According to PET-OMat-S (machine-learned potential), Na2Ba6PN (#164) has a bulk modulus of 9 GPa.

At the PET-OMAD-S+D3(BJ) (machine-learned potential) level, InGa2B2P5 (#160) shows a formation energy of -0.06 eV per atom.